amorphous InGaZnO₄ generated with a cooling rate of 270 K/ps, O atom (bonded to 2 In and 1 Zn; 3.94 Å from the defect) at interstitial H (charge -1; as H on metal; nearest metals In at 1.8 Å, Zn at 2.1 Å, In at 2.8 Å, Ga at 3.1 Å and Zn at 3.3 Å); LAK on r2SCAN geometries (remark: such values missed their lab check; a learned potential made the glass; usually not the lowest form at this charge; includes a lasting rearrangement of the glass); oxygen-17 quadrupolar coupling C_Q: 4.83 MHz
solid Ag2(C10H19N2)2 (C10H19N2 has SMILES CC(C)(C)N=C1CCC(C)(C)[N-]1), molecular crystal, space group P21/c, 2 formula units per primitive cell; rev-vdW-DF2; mass per unit volume: 1.656 g/cm³; unique-axis length: 9.546 Å
V_O near the interfaces of a HfO₂/SiO₂ bilayer on Si(001), 1.6 Å into the amorphous HfO2 from interface 2, the first interface of SiO2 with HfO2, at a site bonded to 3 Hf; r²SCAN (remark: one site in one model; the defect moves or rebonds away from this site; a lower structure may be missing; the same calculation in HSE06 missed its lab check); defect effective U parameter centered on charge state +1: -0.20 eV
Ta-alloyed W(110), with a top-layer Ta fraction of 0.25; GGA-PBEsol (remark: the added element's arrangement is assumed); E_vac − E_F: 4.85 eV
Al(Me-amd)(C2H5)2 adsorbed on Al-terminated θ-CuAl2(001), Me-amd: N,N'-dimethylacetamidinate; rev-vdW-DF2 (remark: this method missed its lab check); adsorption energy, with more negative values meaning stronger binding: -1.79 eV; ΔE_form (ref. Al(s), CH₄(g), NH₃(g), H₂(g)): 4.35 eV
process BeI(g) + e⁻ → Be⁺(g) + I(g) + 2e⁻; PBE0-D3(BJ)//ωB97X-D3(BJ) (remark: not checked against measurements); 0 K thermochemical limit for the reaction: 11.56 eV
the gas-phase dissociation GaMe2Br → GaMe2 + Br; ωB97M-V//ωB97X-D3(BJ) (remark: not checked against measurements); energy required to break the bond at T = 0 K: 4.05 eV
amorphous Al2O3 with 7.2 OH per nm², HfCl4 adsorbed on a full inhibitor layer of ethanol (bound by EtOH + OH* → C2H5O* + H2O; 5.4 per nm²), 1.11 nm² cell; r2SCAN+rVV10 (remark: one patch of a glass that a learned potential made; the slab has a lower form); shortest chlorine–hydrogen distance, from the molecule to the surface: 2.24 Å; smallest separation between an Hf atom of the molecule and an C atom of an inhibitor: 2.75 Å; smallest separation between an Hf atom of the molecule and an O atom of an inhibitor: 2.14 Å; h(Hf) of the precursor above the uppermost heavy atom of the unperturbed layer: -0.9 Å; net charge of the adsorbed molecule by Bader charge analysis: -0.09 e